Computed values

| formula | case | theory | remark | result |
|---|---|---|---|---|
| oxygen vacancy near the Al2O3/Si(001) interface | interface 2 (bottom Si(001) face against a-Al2O3), d = 3.8 Å into the Al2O3, site bonded to 3 Al atoms | HSE06 | one site in one model; this method missed its lab check | isotropic 27Al hyperfine parameter at the most spin-polarized atom in charge state +1 715.5 MHz |
| V_O near the a-ZrO2/a-Al2O3 interface | z = 5.2 Å into a-Al2O3 (z = 0 at interface 2), bonding neighbors: 3 Al | HSE06 | one site in one model; this method missed its lab check | isotropic 27Al hyperfine parameter at the most spin-polarized atom in charge state +1 645.9 MHz |
| hydrogen interstitial near the heterointerface of an amorphous Al2O3 film on amorphous SiO2 | z = 4.9 Å into a-Al2O3 (z = 0 at interface 2), nearest bonded atoms 1 O at q = +1 and 2 Al at q = -1 | HSE06 | one site in one model; the H stays a proton, with its electrons on the stack's own atoms; this method missed its lab check | isotropic 27Al hyperfine parameter at the most spin-polarized atom in charge state 0 456.0 MHz |
| interstitial H near the interface of Al2O3 on As-terminated In0.5Ga0.5As(001) | As-terminated lower (001) surface of In0.5Ga0.5As adjoining Al2O3 (interface 2), 1.6 Å into In0.5Ga0.5As, attached to 1 As when the charge is +1 and 1 As when it is -1 | HSE06 | one site in one model; this method missed its lab check | isotropic 27Al hyperfine parameter at the most spin-polarized atom in charge state 0 504.1 MHz |
| V_O near the a-Al2O3/a-In3GaZn2O8 interface | z = 2.1 Å into a-Al2O3 (z = 0 at interface 2), bonding neighbors: 2 Al | HSE06 | one site in one model; this method missed its lab check | isotropic 27Al hyperfine parameter at the most spin-polarized atom in charge state +1 472.3 MHz |
| an O vacancy near the interface of amorphous Al2O3 on amorphous InGaZnO4 | 3.1 Å into the amorphous Al2O3 from interface 2, at a site bonded to 3 Al | HSE06 | one site in one model; this method missed its lab check | isotropic 27Al hyperfine parameter at the most spin-polarized atom in charge state +1 571.1 MHz |
| O vacancy close to the interface between Al2O3 and 4H-SiC(0001) | amorphous Al2O3 on 4H-SiC(000-1) (C face), interface no. 2, 1.8 Å from the interface into the Al2O3, site with 3 Al nearest neighbours | HSE06 | one site in one model; this method missed its lab check | isotropic 27Al hyperfine parameter at the most spin-polarized atom in charge state +1 211.8 MHz |
| V_O defect in the interface region of Al2O3 on Al0.25Ga0.75N(0001) | 3.2 Å into amorphous Al2O3 from interface 2 (N face, (000-1), of Al0.25Ga0.75N), site bonded to 3 Al | HSE06 | one site in one model; this method missed its lab check | isotropic 27Al hyperfine parameter at the most spin-polarized atom in charge state +1 770.3 MHz |
| V_O near the a-HfO2/a-Al2O3 interface | z = 4.2 Å into a-Al2O3 (z = 0 at interface 2), bonding neighbors: 3 Al | HSE06 | one site in one model; this method missed its lab check | isotropic 27Al hyperfine parameter at the most spin-polarized atom in charge state +1 338.6 MHz |
| oxygen vacancy (V_O) in the vicinity of the β-Ga2O3(-201)/amorphous Al2O3 interface | z = 5.4 Å into a-Al2O3 (z = 0 at interface 2), bonding neighbors: 3 Al | HSE06 | one site in one model; this method missed its lab check | isotropic 27Al hyperfine parameter at the most spin-polarized atom in charge state +1 1067.7 MHz |